First-principles data

We ran PBE0-D3(BJ)/SMD//B3LYP-D4 on the aqueous Si(OSiH3)(NH2)2-NHSiH3 + HF + H3O⁺ reaction (Si–N cleavage, silicon oxynitride cluster model) (associative route in 1 M pre-associated etchant with 3 extra explicit solvent waters) (remark: this method missed its lab check) and found that its Gibbs energy change ΔG for forming the prereaction complex from the separated reactants at 25 °C is -25.8 kJ mol⁻¹, its relative Gibbs energy of TS1 (Si-F bond forming and H transfer, 25 °C, separated reactants taken as zero) is -4.5 kJ mol⁻¹, its ΔG of the first intermediate (adduct) vs. separated reactants at 25 °C is -41.5 kJ mol⁻¹, its relative free energy at 25 °C of the adduct formed as the second intermediate, with the sum of the isolated reactants set to zero is -87.4 kJ mol⁻¹, its Gibbs energy ΔG of transition state 3 (silicon–oxygen bond formation) at 25 °C with respect to the reactants at infinite separation is -63.2 kJ mol⁻¹ and its relative Gibbs energy of intermediate 3 (adduct, 25 °C, separated reactants = 0) is -83.8 kJ mol⁻¹.
When the gas-phase dissociation SiCpF2 → SiF2 + Cp is calculated with ωB97M-V//ωB97X-D3(BJ) (remark: not checked against measurements), the D_0 is 0.82 eV.
When a free pair of neutral barium and lutetium atoms (lowest electronic state found, relative to the separated-atom limit) is calculated with scalar-relativistic PBE0 (remark: not checked against measurements), the interaction potential at an internuclear distance of 1.5 Å is 42.14 eV, the interaction potential at an internuclear distance of 1.6 Å is 29.21 eV, the interaction potential at an internuclear distance of 1.8 Å is 14.03 eV, the interaction potential at an internuclear distance of 2 Å is 6.715 eV, the interaction potential at an internuclear distance of 2.2 Å is 3.006 eV and the interaction potential at an internuclear distance of 2.4 Å is 1.114 eV.
When an O atom (bonded to 3 In; 3.43 Å from the defect) at interstitial H (charge -1; as a hydroxyl; nearest metals In at 2.7 Å, In at 2.7 Å, In at 2.9 Å, In at 3.1 Å and Zn at 3.1 Å) in amorphous In-Zn oxide (In:Zn = 1:1) is calculated with HSE06 on r²SCAN geometries (remark: such values missed their lab check; a learned potential made the glass; it may ionize in a larger cell; metals trap two of the electrons, and in HSE06 such forms are almost never as stable as charge +1; includes a lasting rearrangement of the glass), the ¹⁷O C_Q is 5.60 MHz.
We ran PBE0-D3(BJ)//ωB97X-D3(BJ) on the gas-phase dissociation AlMeI2 → AlMeI + I (remark: not checked against measurements) and found that its D_0 is 3.49 eV.
We ran PBEsol on r²SCAN+rVV10 geometries on a perovskite (CaTiO3)_8 cell with 1 H inserted interstitially and Ga occupying 1 of the Ti positions (most stable configuration found, fully relaxed, P1 symmetry, pseudocubic a ≤ b ≤ c) (remark: this method missed its lab check) and found that its optical relative permittivity parallel to a is 5.81, its high-frequency dielectric constant along b is 5.85 and its optical-frequency dielectric constant for E ∥ c is 5.76.
We ran transition-state theory on r²SCAN+rVV10 on pentanenitrile adsorbed on clean (111) facet of Cu (lateral cell area 0.88 nm², under 10 Pa of gas) and found that its log10 θ_eq of the intact molecule at 250 °C, neglecting reactions is -4.5.
We ran r²SCAN+rVV10 on the reaction Mo(MeCp)(CO)2(NO) → Mo(MeCp)(CO)(NO)* + CO (Mo(MeCp)(CO)2(NO) = dicarbonyl(methylcyclopentadienyl)(nitrosyl)molybdenum) on amorphous Al2O3 with 7.2 OH/nm² (1.11 nm² surface unit cell) (remark: this method missed its lab check on barriers; one patch of a glass that a learned potential made; the slab has a lower form) and found that its activation barrier from the adsorbed state is 1.20 eV and its TS energy relative to separated reactants is 0.10 eV.
We ran ωB97X-D3(BJ) on the gas-phase oxidative-addition TS for Ru(CO)3 + CH3CH2I → Ru(C2H5)I(CO)3 (on the singlet surface) and found that its interatomic distance R(C-I) of the cleaving bond is 2.32 Å, its MBO of the breaking C–I bond is 0.68, its Ru-C distance (forming bond) is 2.18 Å, its Mayer bond order (MBO) of the Ru–C bond being formed is 0.39, its Ru-I distance (forming bond) is 2.68 Å and its Mayer bond order (MBO) of the Ru–I bond being formed is 0.65.
We ran PBEsol on rescaled r²SCAN geometries on C trapped at a vacancy of Al in RhAl (space group Pm-3m, #221) (C adjacent to 1 Al and 4 Rh) (remark: not checked against measurements) and found that its ZPE-uncorrected E_bind(C_i–vacancy) with attraction taken as positive is 0.67 eV and its C–vacancy binding energy (relative to interstitial C, positive for attraction, with r2SCAN ZPE correction) is 0.69 eV.
We ran ωB97M-V//ωB97X-D3(BJ) on the gas-phase dissociation Cu(PF3)⁺ → Cu⁺ + PF3 (remark: not checked against measurements) and found that its 0 K dissociation energy is 1.60 eV.
We ran ωB97M-V//r²SCAN+rVV10 on the reaction Zr* + 4 F* + SiCl4(g) → ZrF3Cl(g) + SiFCl3(g) at the added Zr atom (originally bonded to 6 F) on β-ZrF4(100) with one added ZrF4 unit (1.54 nm² cell) (remark: r2SCAN+rVV10 missed its lab check on which materials etch) and found that its total reaction energy per atom removed is 1.74 eV.
When an isolated slab with 8 metal-atom layers built from bulk antipolar Pbca ZrO2 in the (201) orientation (indexed with a = 10.1 Å, b = 5.3 Å, c = 5.1 Å, no adsorbates) is calculated with PBEsol on r²SCAN+rVV10 geometries (remark: not checked against measurements), the surface energy (mean of both faces) is 1.44 J/m2, the energy above the bulk monoclinic (P21/c) polymorph is 465.0 meV per cation, the E(parent bulk) − E(monoclinic P21/c bulk) is 41.0 meV per cation and the absolute value of the vacuum-level discontinuity across the film is 0.00 eV.
When the reaction Al(C2H5)F2* → AlF2* + C2H5* on Al-terminated RuAl(100) is calculated with optB88-vdW//rev-vdW-DF2 (remark: this method puts whole depositions too far uphill), the surface reaction energy ΔE, each adsorbate in its own cell is 0.72 eV.
When the Sigma 17 (223)[1-10] symmetrical tilt GB in TiC with the NaCl structure is calculated with PBEsol (remark: not checked against measurements; a lower structure may exist), the work of separation per unit area is 5.69 J/m2.
When the reaction Hf* + 4 F* + 2 Ga(NMe2)3(g) → Hf vacancy + HfF2(NMe2)2(g) + 2 GaF(NMe2)2(g) at a top Hf atom (originally bonded to 6 F) on non-crystalline HfF4 (surface unit cell of 1.39 nm²) is calculated with RPBE//r²SCAN+rVV10 (remark: r2SCAN+rVV10 missed its lab check on which materials etch; one site of one small amorphous model), the total reaction energy per atom removed is 1.32 eV.
When a Ga atom (in CH3Ga; bonded to C, and to 3 Co of the surface) of reacted GaMe3 (split into CH3Ga (on Co) and 2 × CH3 (on Co)) on uncovered (0001) face of cobalt (coverage 1.19 × 10¹⁴ cm⁻²) is calculated with r²SCAN on r²SCAN+rVV10 geometries (remark: other products may be lower), the ground-state q_Bader(Ga) is 0.58 e, the Bader atomic charge q(Ga) in the core-hole final state, hole charge counted is 0.39 e and the adsorbate Bader electron gain in the core-hole state (overstates charge transfer) is 1.15.
We ran harmonic transition-state theory on r²SCAN+rVV10//rev-vdW-DF2 on the reaction MoHCp(CO)2* → MoHCp(CO)* + CO* on Mo(110) (remark: the same calculation in rev-vdW-DF2 missed its lab check on barriers) and found that its log10 of the forward rate constant in s⁻¹ at 200 °C is 8.3, its log10 of the forward rate constant in s⁻¹ at 300 °C is 9.2, its log10 of the forward rate constant in s⁻¹ at 400 °C is 9.8 and its lg(k_rev/s⁻¹) at 300 °C, site-normalised, unit coverages is 10.1.
We ran r²SCAN+rVV10 on rescaled rev-vdW-DF2 geometries on Al-terminated θ-CuAl2(001) with one Cu atom 1.0 Å below the surface replaced by O (optimized geometry has O off its nominal site) (remark: the same calculation in rev-vdW-DF2 missed its lab check on pure metals) and found that its reaction energy for substituting O for Cu, consuming H2O(g) and releasing H2(g) and Cu(s) is -1.07 eV.
When gaseous Al(acac)2⁻ (singlet, anion of: bis(acetylacetonato)aluminium) is calculated with B2GP-PLYP-D3(BJ)//ωB97X-D3(BJ) (remark: a ground state's spin is unsure), the E(triplet) − E(singlet) is 0.02 eV.
We ran PBEsol ΔSCF on r²SCAN geometries on Se at a substitutional site complexed with F in an interstitial position in diamond cubic Si (charge +1, atom: F with 1 Si at 1.62 Å, part of the defect) (remark: such values missed their lab check, which had only other elements; one k-point can split like atoms by about 0.3 eV) and found that its F 1s BE shift referenced to the F_i defect with charge +1 is -1.98 eV.
When C trapped at a vacancy in Ta (space group Im-3m, #229) (relative to the vacancy-free host, C adjacent to 6 Ta, CH4 as C source and H2 as by-product) is calculated with RPBE on rescaled r²SCAN geometries (remark: not checked against measurements), the solution energy without ZPE correction is 2.83 eV and the E_sol incl. r2SCAN ZPE is 2.30 eV.
We ran binary-encounter-Bethe (BEB) theory on Hartree-Fock orbitals with an ωB97M-V threshold on gaseous InMe2(iPr) (name: isopropyldimethylindium) (remark: not checked against measurements) and found that its electron collisional ionisation rate coefficient in a Maxwellian plasma with kT_e = 2 eV is 6e-16 m³/s, its electron collisional ionisation rate coefficient in a Maxwellian plasma with kT_e = 3 eV is 4.2e-15 m³/s, its electron collisional ionisation rate coefficient in a Maxwellian plasma with kT_e = 5 eV is 2.5e-14 m³/s and its electron collisional ionisation rate coefficient in a Maxwellian plasma with kT_e = 10 eV is 1.3e-13 m³/s.
We ran PBEsol at r²SCAN's lattice on C on the As site in zinc-blende GaAs (-1 charge state, T_d symmetry) and found that its mean C–Ga distance over 4 neighbors of the defect C atom in a 64-site cell with one k-point is 2.046 Å.